First-principles data

Ti_Ta in TaSi2(10-12) (Si-terminated, site depth 1.2 Å) was studied in rev-vdW-DF2, where its closest titanium–tantalum contact distance equals 3.22 Å.